Computed values

## RhLa2Ca (space group R-3m)
DFT-r2SCAN results
V/N: 37 Å3/atom